β-Ge3N4 (P63/m), -3% biaxial strain in the (10-10) plane
functional: PBEsol
V/N: 11.9 Å³ per atom

Sr3Ca3CoCu2Al3 (Cm), under 0.5 GPa pressure
functional: HSE06
V/N: 30.6 Å³ per atom

Sr2Au (Cmce)
functional: LDA
V/N: 38.8 Å³ per atom

YScAg4 (C2/m)
functional: RPA@r2SCAN
remark: doubtful: it includes the strain energy of another functional's geometry
heat of formation: -0.30 eV atom⁻¹

LaNi4Ag (F-43m)
functional: PBEsol
lowest ω_opt(Γ) (< 0 if imaginary): 109.2 cm-1

IrCu2Al (F-43m)
functional: SevenNet-0 (machine-learned potential)
C11: 188.6 GPa
C12: 196.9 GPa
C44: 57.24 GPa

Hf2SiPTe2 (P-4m2)
functional: SCAN
average DOS within approximately ±0.2 eV of the Fermi level: 0.216 states/eV per atom

SiGeO4 (P2/c)
functional: HSE06+BSE
index of refraction n at a wavelength of 589 nm accounting for electron-hole attraction: 1.919

LiVTe2 (P6_3/mmc), under biaxial strain of -1% in the (0001) plane
functional: LDA
lowest ω_opt(Γ) (< 0 if imaginary): 37.60 cm-1

ScAg5Si (P4/mmm), in the ScPt5Si lattice
functional: SOGGA
average DOS within approximately ±0.2 eV of the Fermi level: 0.546 states/eV per atom

Cd5S4Se (R3m), under 6 GPa pressure
functional: r2SCAN
lowest ω_opt(Γ) (< 0 if imaginary): 17.41 cm-1

rutile SnO2 (P42/mnm)
functional: r2SCAN0
calculated min. direct gap: 4.376 eV
expt.: band gap = 3.6 eV (n-type)

GaAl2BSb4 (Pmm2)
functional: r2SCAN
V/N: 26.3 Å³ per atom

Sr2Ni2In3Sn3 (C2)
functional: PBEsol
aggregate compressional wave velocity V_P: 3.699 km/s
speed of sound (shear waves, polycrystal): 1.889 km/s
θ_D from the mean sound velocity: 219.0 K

TaNbPd (P4/nmm)
functional: optB88-vdW
V/N: 17.1 Å³ per atom

CuZr2 (C2/m), at 2.5 GPa
functional: r2SCAN
average DOS within approximately ±0.2 eV of the Fermi level: 0.919 states/eV per atom